First-principles data

Compound & Method & Result \\
\hline
a Σ17(530) grain boundary in Mo with O in hole 3 & LDA (CP2K, unrelaxed, minimal basis) & resistance-area product 0.5963 fΩ m² \\
SiH(SiH$_3$) + H$_3$Si–PH$_2$ insertion reaction & OrbMol (a learned potential, on PBE0 structures) & E$_{bind}$ of the complex 105.62 kJ/mol; barrier to insertion -14.44 kJ/mol; overall reaction energy -225.00 kJ/mol \\
Ge hopping along Si⁰-Ge(for Si¹⁺)-O at a Si(110)/SiO2 interface, model D (entry 50: Si-Si 2.33 Å, Si-O-Si 149°) & PET-MAD (a learned potential) & ΔE of the hop -0.000122 eV; migration energy barrier 1.91 eV \\
a Σ11(113) grain boundary in Co with N in hole 1, in a 2-fold cell & r²SCAN (our DFT code, relaxing) & average segregation energy per defect -0.652 eV; grain boundary energy 0.0425 J m⁻²; excess volume 0.220 angstrom; resistance-area product 0.6628 fΩ m² \\
oxygen on a monolayer of Tc on W(110) at +3% strain & BEEF-vdW (VASP, free layers: 2, k points: 12, layers: 4) & oxygen adsorption energy (θ = 1/4 ML) -3.40 eV; differential adsorption energy of oxygen on going from 1/4 to 1/2 monolayer -3.36 eV; energy of adsorption of additional oxygen from 1/2 up to 1 monolayer coverage -2.70 eV; ν(O–surface) at 1/4 ML coverage 422 cm^-1 \\
Si hopping along Si⁰-Si²⁺-O at a Si(001)/SiO2 interface, model A (entry 7: Si-Si 2.40 Å, Si-O-Si 136°) & PET-MAD (a learned potential) & formation energy referenced to the atom in crystalline Si 3.21 eV; migration energy barrier 0.662 eV \\
form 2 of the Σ5(100) twist CSL boundary in Mo & PET-MAD (a learned potential) & grain boundary energy 2.28 J m⁻²; excess volume 0.263 angstrom \\
oxygen on a monolayer of Rh on Ru(0001), after 30 L of O2 at 200 K & the mean of r²SCAN and BEEF-vdW & differential O adsorption energy at the final coverage -1.68 eV; integral adsorption energy per O atom -1.75 eV \\
CHF + H$_3$C–SnH$_3$ insertion reaction & OrbMol (a learned potential, on PBE0 structures) & barrier to insertion 3.65 kJ/mol; overall reaction energy -325.30 kJ/mol; singlet–triplet gap of the inserting species 65.71 kJ/mol \\
oxygen on Ru(0001), after 3 L of O2 at 400 K & PET-MAD (a learned potential) & differential O adsorption energy at the final coverage -3.40 eV; integral adsorption energy per O atom -3.48 eV \\
Si-site B at the junction of amorphous Co$_{0.50}$Si$_{0.50}$ with Si (sample no. 2, layer 1, site no. 1, local environment: 1 Co, 3 Si) & PET-MAD (a learned potential, unrelaxed) & bulk-to-site segregation energy 0.301 eV \\
P substituting for Si in atomic layer 1 (site 3, coordinated by 2 Ti, 2 Ge and 2 Si) in sample 4 of an amorphous Ti$_{0.33}$(Si,Ge)0.67 contact on Si$_{0.5}$Ge$_{0.5}$ & r²SCAN (VASP, relaxed, force limit: 0.01) & bulk-to-site segregation energy -0.52 eV; Φ$_{Bn}$ shift -0.049 eV; dopant-induced volume change -2.31 Å³ \\
oxygen adsorbed on W(110) strained by +2% & BEEF-vdW (VASP) & oxygen adsorption energy (θ = 1/4 ML) -4.07 eV; differential adsorption energy of oxygen on going from 1/4 to 1/2 monolayer -3.96 eV; energy of adsorption of additional oxygen from 1/2 up to 1 monolayer coverage -3.43 eV; work-function change Δφ at 1/4 monolayer 0.072 eV; ν(O–surface) at 1/4 ML coverage 482 cm^-1 \\
a (11-21) grain boundary in Ru, second form, with S in hole 1 & PET-MAD (a learned potential) & average segregation energy per defect -2.72 eV; grain boundary energy 0.398 J m⁻²; excess volume 0.229 angstrom \\
Sb for Si in plane 1 (site 1, with 1 Ni and 3 Si as neighbours) at a contact of amorphous Ni0.50Si0.50 on Si, sample 4 & DFT-r2SCAN & dopant-induced volume change 8.12 Å³; residual energy after dopant removal 0.00070 eV; magnitude of the volume change remaining once the dopant is removed 0.32 Å³ \\
Al for Si in the film (site 10, with 5 Pt as neighbours) at a contact of amorphous Pt0.50Si0.50 on Si, sample 3 & PET-MAD (a learned potential, unrelaxed) & bulk-to-site segregation energy -1.22 eV \\
S substituted for Ge in an amorphous Ti$_{0.50}$(Si,Ge)0.50 contact layer on Si$_{0.5}$Ge$_{0.5}$ (wide sample 3, site 8, 4 Ti and 2 Ge neighbors) & a tunnelling model on HSE06+SOC & log₁₀(ρ$_c$ in Ω·cm²) -8.81 \\
Σ17(223) Cu GB with C_i at site 2 and S_Cu at the tight site & PET-MAD (a learned potential) & average segregation energy per defect -0.149 eV; grain boundary energy 0.532 J m⁻²; excess volume 0.863 angstrom \\
F hopping along Si⁰-Si³⁺-O at a thick Si(001)/SiO2 interface, model H (entry 22: Si-Si 2.42 Å, Si-O-Si 142°) & PET-MAD (a learned potential) & ΔE of the hop 0.482 eV; migration energy barrier 2.24 eV \\
C-decorated Σ3(111) boundary in Mo (interstitial position 3, 2× supercell) & LDA (CP2K, on a learned potential's structure) & resistance-area product 0.9324 fΩ m² \\
H$_3$Si–Cl bond insertion by SiHI & r²SCAN (Psi4, basis: jun-cc-pV(Q+d)Z) & E$_{bind}$ of the complex 22.70 kJ/mol; barrier to insertion -5.40 kJ/mol \\
oxygen adsorbed on Ti(0001) strained by -4% & r²SCAN (our DFT code) & oxygen adsorption energy (θ = 1/4 ML) -6.26 eV; work-function change Δφ at 1/4 monolayer -0.14 eV \\
O hopping along O-Ge(for Si⁴⁺)-CH2(for O) in amorphous SiO2 with an oxygen vacancy (around 125: Si-O-Si 158° and 127°) at -1.0% strain & DFT-HSE06 & ΔE of the hop -3.08 eV; migration energy barrier 1.16 eV \\
As for Si in plane 1 (site 1, with 3 Ti and 3 Si as neighbours) at a contact of amorphous Ti0.50Si0.50 on Si, sample 11 & DFT-r2SCAN & dopant-induced volume change 0.168 Å³; residual energy after dopant removal 0.00023 eV; magnitude of the volume change remaining once the dopant is removed 0.0040 Å³ \\